Computed values

| compound | symmetry | system | method | result |
|---|---|---|---|---|
| WPdPt | Cmcm | in the unit cell of WPdNi | r²SCAN | near-Fermi-level density of states (DOS, window half-width ≈ 0.2 eV) 0.524 states/eV per atom |
| Ga<sub>4</sub>N<sub>3</sub>As | P3m1 | biaxially strained by +3% in the (10-10) plane | PBEsol | near-Fermi-level density of states (DOS, window half-width ≈ 0.2 eV) 0.158 states/eV per atom; mean in-plane stress σ<sub>∥</sub> (positive = tensile) 7.031 GPa |